transition-state theory on r2SCAN+rVV10 run on bare W(110), reaction Hf(NMe2)4 → Hf(NMe2)3* + NMe2* (Hf(NMe2)4 = tetrakis(dimethylamido)hafnium) at a full inhibitor layer of (tert-butyl)(dimethylamino)dimethylsilane (bound by SiMe2(tBu)(NMe2) → SiC8H20N* + ½ H2; 2.0 per nm²), 1.48 nm² cell, gas at 10 Pa (remark: not checked against measurements; a higher saddle may lie on the way; the inhibitors move aside, over an unknown barrier; the product can fall back, so it assumes a further step that takes 1 s; with estimated vibrations) finished: log10 of the net rate per site in s⁻¹, ignoring competing reactions (150 °C) = -36.6, log10 of the net rate per site in s⁻¹, ignoring competing reactions (250 °C) = -33.1, log10 of the net rate per site in s⁻¹, ignoring competing reactions (350 °C) = -31.0
transition-state theory on r2SCAN+rVV10 run on clean (111) surface of copper, reaction Hf(NMe2)4 → C8H23HfN4* + H* (by C-H scission; Hf(NMe2)4 = tetrakis(dimethylamido)hafnium) at a full inhibitor layer of octylphosphonic acid (bound by OctPO3H2 → PC8H18O3* + ½ H2; 5.4 per nm²), less one molecule per cell,, 1.48 nm² surface unit cell, gas-phase pressure of 10 Pa (remark: not checked against measurements; from a constrained structure, not a true saddle; the final products' energy is unknown; the inhibitors move aside, over an unknown barrier; the reference layer relaxed to a lower form; with estimated vibrations) finished: log10 of the net rate per site in s⁻¹, ignoring competing reactions (150 °C) = -54.4, log10 of the net rate per site in s⁻¹, ignoring competing reactions (250 °C) = -45.0, log10 of the net rate per site in s⁻¹, ignoring competing reactions (350 °C) = -38.6
transition-state theory on r2SCAN+rVV10 run on amorphous HfO₂ with 6.7×10¹⁴ OH/cm², reaction HfCl4 → HfCl3* + Cl* at a full inhibitor layer of methanethiol (bound by MeSH + OH* → CH3S* + H2O; 3.3 per nm²), less one molecule per cell,, 1.19 nm² surface unit cell, gas-phase pressure of 10 Pa (remark: not checked against measurements; one patch of a glass that a learned potential made; the product can fall back, so it assumes a further step that takes 1 s; with estimated vibrations) finished: log10 of the net rate per site in s⁻¹, ignoring competing reactions (150 °C) = -0.9, log10 of the net rate per site in s⁻¹, ignoring competing reactions (250 °C) = -0.7, log10 of the net rate per site in s⁻¹, ignoring competing reactions (350 °C) = -1.4
transition-state theory on r2SCAN+rVV10 run on α-cristobalite SiO₂(101) with a surface Si-H density of 4.9 nm⁻², reaction Si-H* + HfCp(NMe2)3 → Si-NMe2* + HfH(C5H5)(NMe2)2 (HfCp(NMe2)3 = (cyclopentadienyl)tris(dimethylamido)hafnium), 1.63 nm² surface unit cell, gas-phase pressure of 10 Pa (remark: this method missed its lab check on sticking probabilities) finished: log10 of the net rate per site in s⁻¹, ignoring competing reactions (150 °C) = -6.3, log10 of the net rate per site in s⁻¹, ignoring competing reactions (250 °C) = -5.9, log10 of the net rate per site in s⁻¹, ignoring competing reactions (350 °C) = -5.7, log10 of the net rate per site in s⁻¹, ignoring competing reactions (450 °C) = -5.5
transition-state theory on optB88-vdW//r2SCAN+rVV10 run on bare TiN(100), reaction [C8H18O3P]* + Ru(tmm)(CO)3 → [C8H18O3P]Ru(tmm)(CO)2* + CO (Ru(tmm)(CO)3 = tricarbonyl(trimethylenemethane)ruthenium) at a full inhibitor layer of octylphosphonic acid (bound by OctPO3H2 → PC8H18O3* + ½ H2; 5.0 per nm²), less one molecule per cell,, 1.78 nm² cell, gas at 10 Pa (remark: not checked against measurements; from a constrained structure, not a true saddle; its electronic state is in doubt; the final products' energy is unknown; with estimated vibrations) finished: log10 of the net rate per site in s⁻¹, ignoring competing reactions (150 °C) = -41.4, log10 of the net rate per site in s⁻¹, ignoring competing reactions (250 °C) = -34.0, log10 of the net rate per site in s⁻¹, ignoring competing reactions (350 °C) = -28.9